Computed values

Compound; Symmetry; Theory; Remark; Formation energy [eV/atom]
MoNbTi4; P3m1; HSE; doubtful: it includes the strain energy of another functional's geometry; 0.06